DFT results

r²SCAN+rVV10 run on La4PTeS2 (P2/m) finished: main component Vzz of the EFG tensor at P = 0.38 ×10²¹ V/m², ηQ(P) = 0.77, main component Vzz of the EFG tensor at Te = 2.02 ×10²¹ V/m², ηQ(Te) = 0.59
r²SCAN run on LaRh2Al2 (P4/nmm) finished: volume-specific absorption cross-section σ_abs/V of a small sphere in H₂O (400–700 nm) = 16 μm²/μm³, volume-specific absorption cross-section σ_abs/V of a small sphere in H₂O (700–1350 nm) = 5.5 μm²/μm³
r²SCAN+rVV10 run on Ag2HgSnSe2S2 (Fmm2) finished: real dielectric function ε1(633 nm) = 7.6, imaginary permittivity ε″ at 633 nm = 4.8
r²SCAN run on MnPd4Au (C2/m) finished: single-crystal elastic constant C11 = 252 GPa, single-crystal elastic constant C12 = 134 GPa, single-crystal elastic constant C13 = 110 GPa, single-crystal elastic constant C22 = 252 GPa, single-crystal elastic constant C23 = 110 GPa, single-crystal elastic constant C33 = 270 GPa